Computed values

## homogeneous gas reaction SiH4 + OH → SiH3 + H2O (abstraction route)
CCSD(T)//ωB97X-D3(BJ) results
heat of reaction ΔH at 298 K: -111.0 kJ/mol

## monoclinic HfO2 (P21/c), F on O's site next to interstitial H, in its lowest form at each charge
r²SCAN results
remark: not checked against measurements
relaxation volume in charge state 0: 1.5 Å^3
slope of the defect formation energy versus biaxial strain in the (001) plane (tensile positive) for charge state 0: -44 meV/%
slope of defect formation energy vs. axial tensile strain, uniaxial stress in the [100] direction, q = 0: -28 meV/%

## bare Ru(0001), reaction Ru(cymene)(chd) → Ru(cymene)* + chd* (Ru(cymene)(chd) = (1,3-cyclohexadiene)(p-cymene)ruthenium), 1.01 nm² cell
optB88-vdW//r2SCAN+rVV10 results
remark: not checked against measurements
reaction energy to the adsorbed products relative to the separated reactants (annealed surface): -3.72 eV

## Σ59 (553)[1-10] symmetric tilt grain boundary in bcc W
r²SCAN results
remark: this method missed its lab check
grain boundary energy per unit area: 2.872 J/m2
excess volume per unit area: 0.30 Å